Calculated properties

Compound & System & Functional & Remark & Result \\
\hline
amorphous indium-zinc oxide (1:1 In:Zn) & In atom (with a share of the trapped electrons; neighbours O at 2.07, 2.15, 2.31 and 2.58 Å; nearest metal In at 2.67 Å; 2.65 Å from the defect) at interstitial H (charge -1; as a hydroxyl; nearest metals In at 2.6 Å, Zn at 2.6 Å, In at 2.6 Å, In at 2.9 Å and Zn at 2.9 Å) & r2SCAN ΔSCF & not checked against measurements; a learned potential made the glass; metals trap two of the electrons, and in HSE06 such forms are almost never as stable as charge +1; includes a lasting rearrangement of the glass; without the cell's charged background, about 0.2 eV higher per unit of positive charge & In 3d core-level binding energy shift relative to the In average in the defect-free film -0.03 eV \\
amorphous indium-zinc oxide (5:1 In:Zn) & In atom (with a share of the trapped electrons; neighbours O at 2.16, 2.26, 2.28 and 2.29 Å; nearest metal In at 2.86 Å; 1.73 Å from the defect) at an O vacancy with one H 2.1 Å away (charge -1; as H on metal; the missing O was bonded to 3 In; the metals nearest to the vacant site are In at 1.7 Å, In at 1.8 Å, In at 2.2 Å, In at 3.6 Å and In at 3.9 Å) & HSE06 ΔSCF on r2SCAN geometries & not checked against measurements; a learned potential made the glass; the structure isn't a minimum in HSE06; metals trap two of the electrons, and in HSE06 such forms are almost never as stable as charge +1; without the cell's charged background, about 0.2 eV higher per unit of positive charge & In 3d core-level binding energy shift relative to the In average in the defect-free film 0.08 eV \\
amorphous indium-zinc oxide (2:1 In:Zn) & metal with a share of the trapped electrons at interstitial H (charge -1; with two electrons trapped on metals) & r2SCAN ΔSCF & not checked against measurements; a learned potential made the glass; without the cell's charged background, about 0.2 eV higher per unit of positive charge; most sites may ionize in a larger cell; some sites aren't minima in HSE06; most sites include a lasting rearrangement of the glass; most sites are probably less stable than at charge +1 & average In 3d binding energy shift for 49 sites occupied by In, with respect to the In average in the defect-free film -0.35 eV; In 3d XPS binding-energy shift from the element's average in the defect-free film (lowest of 49 sites occupied by In) -1.08 eV; XPS binding-energy shift of In 3d from the indium average in the defect-free film (highest value among 49 sites where the probed atom is In) 0.17 eV; ΔE$_{B}$(In 3d) relative to the In average in the defect-free film (mean of the 10 sites coordinated to 3 O) -0.21 eV; ΔE$_{B}$(In 3d) relative to the In average in the defect-free film (mean of the 32 sites coordinated to 4 O) -0.37 eV; ΔE$_{B}$(In 3d) relative to the In average in the defect-free film (mean of the 7 sites coordinated to 5 O) -0.46 eV \\
amorphous indium-gallium oxide (1:2 In:Ga) & metal with a share of the trapped electrons at an O vacancy (charge 0) & LAK ΔSCF on r2SCAN geometries & not checked against measurements; a learned potential made the glass; some sites may ionize in a larger cell; some sites include a lasting rearrangement of the glass & average In 3d binding energy shift for 25 sites occupied by In, with respect to the In average in the defect-free film -0.33 eV; In 3d XPS binding-energy shift from the element's average in the defect-free film (lowest of 25 sites occupied by In) -1.15 eV; XPS binding-energy shift of In 3d from the indium average in the defect-free film (highest value among 25 sites where the probed atom is In) 0.04 eV; 1-standard-deviation spread of the In 3d XPS chemical shift over the 25 sites at which that atom is indium 0.33 eV; ΔE$_{B}$(In 3d) relative to the In average in the defect-free film (mean of the 5 sites coordinated to 3 O) -0.13 eV; ΔE$_{B}$(In 3d) relative to the In average in the defect-free film (mean of the 14 sites coordinated to 4 O) -0.40 eV \\
amorphous indium gallium zinc oxide with an atomic ratio of In:Ga:Zn = 3:1:1 & In atom (neighbours O at 2.16, 2.22, 2.29, 2.30 and 2.36 Å; H at 1.80 Å; nearest metal In at 3.29 Å; 1.8 Å from the defect) at interstitial H (charge -1; as H on metal; nearest metals In at 1.8 Å, In at 2.2 Å, In at 2.8 Å, Ga at 3.6 Å and In at 3.6 Å) & HSE06 ΔSCF on r2SCAN geometries & not checked against measurements; a learned potential made the glass; the structure isn't a minimum in HSE06; usually not the lowest form at this charge; includes a lasting rearrangement of the glass; without the cell's charged background, about 0.2 eV higher per unit of positive charge & In 3d core-level binding energy shift relative to the In average in the defect-free film -0.02 eV \\
amorphous HfO2 on amorphous In3GaZn2O8 & In atom (bonded to 5 O at 2.11 to 2.28 Å and 1 N at 2.36 Å; bonded to the added N; 2.7 Å into the amorphous In3GaZn2O8 from the interface) at N on O's site with added H (charge 0; 2.4 Å into the amorphous In3GaZn2O8 from the interface) in a stack & PBEsol ΔSCF on HSE06 geometries & atoms' shifts narrowly missed their lab check; one small model of the interface & In 3d BE shift vs. the same atom without the defect 0.25 eV; ΔE$_{B}$^initial(In 3d) vs. the same atom without the defect 0.29 eV; ΔE$_{B}$^final(In 3d), screening term only, vs. the same atom without the defect -0.04 eV \\
amorphous indium gallium zinc oxide with an atomic ratio of In:Ga:Zn = 1:3:2 & random atom, defect-free & r2SCAN ΔSCF & not checked against measurements; a learned potential made the glass & mean In 3d binding energy of 16 sites minus that of all In atoms in the defect-free film -0.08 eV; In 3d binding energy minus its mean over In atoms in the defect-free film, lowest of 16 sites -0.51 eV; In 3d BE shift vs. the defect-free film's In mean (highest of 16 sites) 0.51 eV; 1σ scatter in ΔE$_{B}$(In 3d) over 16 sites 0.28 eV; ΔE$_{B}$(In 3d) relative to the In average in the defect-free film (mean of the 9 sites coordinated to 5 O) -0.01 eV; ΔE$_{B}$(In 3d) relative to the In average in the defect-free film (mean of the 6 sites coordinated to 6 O) -0.21 eV \\
amorphous SiO$_{2}$ film on amorphous InGaZnO$_{4}$ & In atom (bonded to 3 O at 2.03 to 2.18 Å and 1 In at 2.75 Å; 2.9 Å from the defect's centre; 1.1 Å into the amorphous InGaZnO4 from the interface) at an O vacancy with added H (charge +1; 1.3 Å into the amorphous SiO2 from the interface) in a stack & PBEsol ΔSCF on HSE06 geometries & atoms' shifts narrowly missed their lab check; one small model of the interface; includes a wider rearrangement of the stack; atoms move off their sites; the passivant doesn't stay bonded at the defect; a lower structure may be missing & In 3d BE shift vs. the same atom without the defect -0.18 eV; ΔE$_{B}$^initial(In 3d) vs. the same atom without the defect 0.25 eV; ΔE$_{B}$^final(In 3d), screening term only, vs. the same atom without the defect -0.43 eV \\
amorphous indium gallium zinc oxide with an atomic ratio of In:Ga:Zn = 1:1:2 & In atom (with a share of the trapped electrons; neighbours O at 2.17, 2.20 and 2.36 Å; nearest metal Zn at 2.91 Å; 2.06 Å from the defect) at an O vacancy holding one H (charge -1; as H on metal; the missing O was bonded to 2 In and 2 Zn; nearest metals Zn at 1.7 Å, Zn at 2.0 Å, In at 2.1 Å, In at 2.1 Å and In at 3.1 Å) & r2SCAN ΔSCF & not checked against measurements; a learned potential made the glass; it may ionize in a larger cell; metals trap two of the electrons, and in HSE06 such forms are almost never as stable as charge +1; without the cell's charged background, about 0.2 eV higher per unit of positive charge & In 3d core-level binding energy shift relative to the In average in the defect-free film -0.53 eV \\
amorphous indium gallium zinc oxide with an atomic ratio of In:Ga:Zn = 2:3:1 & In atom (with a share of the trapped electrons; neighbours O at 2.08, 2.16, 2.16 and 2.51 Å; nearest metal Ga at 2.71 Å; 1.9 Å from the defect) at an O vacancy (charge 0; the missing O was bonded to 2 In and 2 Ga; nearest metals In at 1.9 Å, Ga at 1.9 Å, Ga at 2.4 Å, In at 2.4 Å and In at 3.6 Å) & r2SCAN ΔSCF & not checked against measurements; a learned potential made the glass & In 3d core-level binding energy shift relative to the In average in the defect-free film -0.64 eV \\
amorphous indium gallium zinc oxide with an atomic ratio of In:Ga:Zn = 2:1:2 & In atom (with a share of the trapped electrons; neighbours O at 2.16, 2.22 and 2.25 Å; H at 2.29 Å; nearest metal Zn at 2.95 Å; 1.82 Å from the defect) at an O vacancy holding one H (charge -1; as H on metal; the missing O was bonded to 3 In and 1 Zn; nearest metals In at 1.8 Å, In at 2.2 Å, Zn at 2.2 Å, In at 2.3 Å and Zn at 3.7 Å) & LAK ΔSCF on r2SCAN geometries & not checked against measurements; a learned potential made the glass; it may ionize in a larger cell; metals trap two of the electrons, and in HSE06 such forms are almost never as stable as charge +1; without the cell's charged background, about 0.2 eV higher per unit of positive charge & In 3d core-level binding energy shift relative to the In average in the defect-free film -0.59 eV \\
amorphous indium gallium zinc oxide with an atomic ratio of In:Ga:Zn = 4:1:1 & In atom (with a share of the trapped electrons; neighbours O at 2.18, 2.21, 2.21, 2.25 and 2.36 Å; nearest metal In at 2.89 Å; 3.93 Å from the defect) at interstitial H (charge -1; as a hydroxyl; nearest metals In at 2.6 Å, In at 2.7 Å, In at 2.8 Å, Zn at 3.2 Å and In at 3.2 Å) & r2SCAN ΔSCF & not checked against measurements; a learned potential made the glass; it may ionize in a larger cell; metals trap two of the electrons, and in HSE06 such forms are almost never as stable as charge +1; without the cell's charged background, about 0.2 eV higher per unit of positive charge & In 3d core-level binding energy shift relative to the In average in the defect-free film -0.13 eV \\
amorphous indium gallium zinc oxide with an atomic ratio of In:Ga:Zn = 5:1:3 & In atom (neighbours O at 2.04, 2.07, 2.08, 2.29 and 2.35 Å; nearest metal Zn at 3.09 Å; 2.56 Å from the defect) at an O vacancy (charge +2; the missing O was bonded to 2 In and 2 Zn; nearest metals In at 2.1 Å, Zn at 2.4 Å, In at 2.6 Å, Zn at 2.8 Å and Zn at 2.8 Å) & r2SCAN ΔSCF & not checked against measurements; a learned potential made the glass; includes a lasting rearrangement of the glass; without the cell's charged background, about 0.2 eV higher per unit of positive charge & In 3d core-level binding energy shift relative to the In average in the defect-free film -0.07 eV \\
amorphous Al$_{2}$O$_{3}$ film on amorphous InGaZn$_{4}$O$_{7}$ & In atom (bonded to 6 O at 2.12 to 2.47 Å; bonded to the added O; 0.5 Å into the amorphous InGaZn4O7 from the interface) at interstitial O (charge -2; 0.3 Å into the amorphous Al2O3 from the interface) in a stack & r2SCAN ΔSCF on HSE06 geometries & atoms' shifts narrowly missed their lab check; one small model of the interface; includes a wider rearrangement of the stack; atoms move off their sites & E$_{B}$ − ⟨E$_{B}$⟩ for In 3d (average taken inside the amorphous InGaZn$_{4}$O$_{7}$ without the defect) 0.16 eV \\
a-InGaZnO$_{4}$ at a low density of 4.75 g/cm³ & In atom (neighbours O at 2.09, 2.09, 2.25 and 2.34 Å; H at 1.74 Å; nearest metal Zn at 3.03 Å; 1.74 Å from the defect) at two interstitial H from a split H2 (charge 0; as one H on metal and a hydroxyl; the metals nearest to either H are In at 1.7 Å, Zn at 2.4 Å, Zn at 2.4 Å, In at 2.8 Å and Zn at 3.4 Å) & r2SCAN ΔSCF & not checked against measurements; a learned potential made the glass; the structure isn't a minimum in HSE06 & In 3d core-level binding energy shift relative to the In average in the defect-free film -0.02 eV \\
amorphous indium gallium zinc oxide with an atomic ratio of In:Ga:Zn = 3:1:2 & In atom (with a share of the trapped electrons; neighbours O at 2.08, 2.09, 2.14 and 2.14 Å; H at 1.98 Å; nearest metal Zn at 3.11 Å; 1.98 Å from the defect) at an O vacancy with one H 3.3 Å away (charge -1; as H on metal; the missing O was bonded to 3 In and 1 Zn; the metals nearest to the vacant site are In at 1.7 Å, In at 2.1 Å, In at 2.5 Å, In at 2.7 Å and Zn at 3.7 Å) & HSE06 ΔSCF on r2SCAN geometries & not checked against measurements; a learned potential made the glass; it may ionize in a larger cell; metals trap two of the electrons, and in HSE06 such forms are almost never as stable as charge +1; without the cell's charged background, about 0.2 eV higher per unit of positive charge & In 3d core-level binding energy shift relative to the In average in the defect-free film -0.46 eV \\
amorphous In-Ga oxide (In:Ga = 2:1) & nearest metal to an H on metal at an O vacancy holding one H (charge -1; with two electrons trapped on metals) & r2SCAN ΔSCF & not checked against measurements; a learned potential made the glass; without the cell's charged background, about 0.2 eV higher per unit of positive charge; most sites may ionize in a larger cell; some sites include a lasting rearrangement of the glass; most sites are probably less stable than at charge +1 & average In 3d binding energy shift for 8 sites occupied by In, with respect to the In average in the defect-free film -0.11 eV; In 3d XPS binding-energy shift from the element's average in the defect-free film (lowest of 8 sites occupied by In) -0.48 eV; XPS binding-energy shift of In 3d from the indium average in the defect-free film (highest value among 8 sites where the probed atom is In) 0.59 eV \\
diamond-cubic germanium & nearest-neighbor C$_{Ge}$–In$_{Ge}$ pair, at the measured lattice, charge -1, atom: In with 1 C at 2.27 Å and 3 Ge at 2.60 to 2.61 Å, part of the defect & PBEsol ΔSCF on r2SCAN geometries & such values missed their lab check, which had only other elements; one k-point can split like atoms by about 0.3 eV & In 3d BE shift referenced to the indium-on-germanium defect with charge -1 0.22 eV \\
amorphous indium gallium zinc oxide with an atomic ratio of In:Ga:Zn = 5:1:6 & nearest metal to an H on metal at an O vacancy holding one H (charge +1) & r2SCAN ΔSCF & not checked against measurements; a learned potential made the glass; without the cell's charged background, about 0.2 eV higher per unit of positive charge; some sites include a lasting rearrangement of the glass & average In 3d binding energy shift for 7 sites occupied by In, with respect to the In average in the defect-free film 0.17 eV; In 3d XPS binding-energy shift from the element's average in the defect-free film (lowest of 7 sites occupied by In) -0.01 eV; XPS binding-energy shift of In 3d from the indium average in the defect-free film (highest value among 7 sites where the probed atom is In) 0.33 eV; average Zn 2p binding energy shift for 8 sites occupied by Zn, with respect to the Zn average in the defect-free film 0.27 eV; Zn 2p XPS binding-energy shift from the element's average in the defect-free film (lowest of 8 sites occupied by Zn) 0.07 eV; XPS binding-energy shift of Zn 2p from the zinc average in the defect-free film (highest value among 8 sites where the probed atom is Zn) 0.45 eV \\
amorphous In-Ga-Zn oxide (In:Ga:Zn = 2:1:3) & In atom (with a share of the trapped electrons; neighbours O at 2.15, 2.24, 2.32 and 2.34 Å; nearest metal In at 3.35 Å; 1.91 Å from the defect) at an O vacancy (charge 0; the missing O was bonded to 3 In and 1 Zn; nearest metals In at 1.9 Å, Zn at 2.3 Å, In at 2.4 Å, In at 2.5 Å and Zn at 2.8 Å) & HSE06 ΔSCF on r2SCAN geometries & not checked against measurements; a learned potential made the glass; it may ionize in a larger cell & In 3d core-level binding energy shift relative to the In average in the defect-free film -0.91 eV \\
amorphous In-Ga-Zn oxide (In:Ga:Zn = 10:1:1) & In atom (with a share of the trapped electrons; neighbours O at 2.07, 2.13 and 2.13 Å; H at 2.34 Å; nearest metal In at 2.97 Å; 1.66 Å from the defect) at an O vacancy with one H 3.6 Å away (charge -1; as H on metal; the missing O was bonded to 3 In and 1 Zn; the metals nearest to the vacant site are In at 1.7 Å, In at 2.0 Å, In at 2.3 Å, In at 3.5 Å and In at 3.9 Å) & HSE06 ΔSCF on r2SCAN geometries & not checked against measurements; a learned potential made the glass; it may ionize in a larger cell; metals trap two of the electrons, and in HSE06 such forms are almost never as stable as charge +1; without the cell's charged background, about 0.2 eV higher per unit of positive charge & In 3d core-level binding energy shift relative to the In average in the defect-free film -0.31 eV \\
amorphous indium-gallium oxide (1:1 In:Ga) & In atom (with a share of the trapped electrons; neighbours O at 2.04, 2.17, 2.22 and 2.44 Å; nearest metal Ga at 2.79 Å; 1.78 Å from the defect) at an O vacancy with one H 4.3 Å away (charge -1; as H on metal; the missing O was bonded to 1 In and 2 Ga; the metals nearest to the vacant site are Ga at 1.6 Å, Ga at 1.7 Å, In at 1.8 Å, Ga at 2.7 Å and Ga at 4.2 Å) & r2SCAN ΔSCF & not checked against measurements; a learned potential made the glass; metals trap two of the electrons, and in HSE06 such forms are almost never as stable as charge +1; without the cell's charged background, about 0.2 eV higher per unit of positive charge & In 3d core-level binding energy shift relative to the In average in the defect-free film -0.52 eV \\